Calculated properties

BaAl$_2$Sn$_2$ intermetallic (I4/mmm), (100)-oriented surface, 7.0 Å thick by DFT-PBEsol (remark: doubtful) => density of states within about 0.2 eV of the Fermi level 0.423 states/eV per atom
tantalum niobium carbide TaNb$_2$C$_3$ (P4/nmm), (100)-oriented surface, 7.9 Å thick by r2SCAN+SOC (remark: doubtful) => density of states within about 0.2 eV of the Fermi level 0.377 states/eV per atom
Mn$_2$FeCo intermetallic, (11-20)-oriented film, film thickness ~7 Å by DFT-PBEsol (remark: doubtful) => density of states within about 0.2 eV of the Fermi level 1.279 states/eV per atom, spin polarisation near the Fermi level -4.81 %, largest spin moment on one atom 3.365 μB
RhPt5Pd4 (P4/mmm), (110) surface, 5.8 Å film by DFT (r2SCAN) => density of states within about 0.2 eV of the Fermi level 1.758 states/eV per atom
Y$_3$Pd$_2$Al intermetallic (P4/mmm), (110)-oriented surface, 9.8 Å thick by DFT (r2SCAN) => density of states within about 0.2 eV of the Fermi level 0.559 states/eV per atom
PtGaGe (F-43m), (110) surface, 8.4 Å film by DFT (LDA) (remark: doubtful) => density of states within about 0.2 eV of the Fermi level 0.498 states/eV per atom
MgIr2Zn6 (R-3m) by r2SCAN+SOC => density of states within about 0.2 eV of the Fermi level 0.275 states/eV per atom
zirconium zinc nitride Zr$_2$ZnN (R-3m) by HISS+SOC => density of states within about 0.2 eV of the Fermi level 0.320 states/eV per atom, mean Fermi velocity 5.443 10⁵ m/s
TiMoAl$_2$ intermetallic (Imm2), (010)-oriented surface, 12.6 Å thick by hybrid DFT (HSE06) => density of states within about 0.2 eV of the Fermi level 0.486 states/eV per atom
Fe4Co3Pd (I4/mmm) by DFT (r2SCAN) (remark: doubtful: it relaxed to a cell whose proportions differ from the given one's by over 8%) => density of states within about 0.2 eV of the Fermi level 0.776 states/eV per atom, spin polarisation near the Fermi level -65.27 %, shear modulus (Hill average) 72.59 GPa, Young's modulus (Hill average) 192.8 GPa, elastic constant C11 304.1 GPa, elastic constant C12 78.94 GPa
Ag2In3 (P4/mbm) by mBEEF (remark: doubtful) => density of states within about 0.2 eV of the Fermi level 0.357 states/eV per atom
yttrium iron iridium silicide YFeIrSi$_2$ (I-4m2) by hybrid DFT (HSE06) => density of states within about 0.2 eV of the Fermi level 0.294 states/eV per atom